Calculated properties

formula & space group & system & method & result \\
\hline
ordered Cs$_{0.5}$K$_{3.5}$Br & R$\bar{3}$m & - & r²SCAN & mean atomic volume 63.7 Å^3/atom \\
NaSnF$_3$ (sodium trifluorostannate) & Pnma & - & r²SCAN & B$_0$ 28 GPa \\
CsPr2LuI2O12 & R-3 & - & r²SCAN0, of the electrons alone, at long wavelengths & refractive index anisotropy (Δn) 0.148; RI 1.677 \\
Ge$_2$Ta$_2$O$_9$ & R$\bar{3}$c & temperature: 300, grain: 20 & Boltzmann equation in PET-MAD, on a structure that the potential relaxed and DFT didn't & wave-like tunneling fraction of κ$_L$ at room temperature from the Boltzmann transport equation with a machine learning potential 7.00 %; MLIP-BTE ratio of four-phonon to total scattering for heat-conducting modes at room temperature 6.0 %; phonon mean free path at 50% cumulative lattice thermal conductivity at room temperature (BTE, machine-learning potential) 71.2 nm; a-axis lattice thermal conductivity at room temperature (BTE, machine-learned potential) 6.74 W m-1 K-1; MLIP-BTE κ$_l$ ∥ b at room temperature 6.74 W m-1 K-1; lattice thermal conductivity along the c axis at room temperature (BTE, MLIP) 8.78 W m-1 K-1 \\